Simulation summary

| Crystal | Case | Method | Remark | Result |
|---|---|---|---|---|
| monoclinic hafnium dioxide | defect pair of a Sn-on-Hf substitution and Li in an interstitial position, charge 0, spin 1/2, about C1 symmetry, nucleus: O with 3 Hf at 2.11 to 2.24 Å and 1 Sn at 2.20 Å, 2.2 Å from the atom with the most spin | HSE06 | this charge is never the stable one | principal ¹⁷O hyperfine value (smallest in size) -60.4 MHz; principal ¹⁷O hyperfine value (middle in size) -60.7 MHz; principal ¹⁷O hyperfine value (largest in size) -84.1 MHz; core-polarization part of the isotropic ¹⁷O hyperfine coupling 5.38 MHz |
| (Ca, Si)-codoped Al0.67Sc0.33N in the rocksalt structure (8.33% and 8.33% of cation sites, respectively) | stress-free, one quasi-random Al24Sc16Si4Ca4N48 cell | r²SCAN+rVV10 | - | effective coordination number of Si 5.1; mean bond length of Si 1.942 Å; effective coordination number of N 5.2; mean bond length of N 2.088 Å |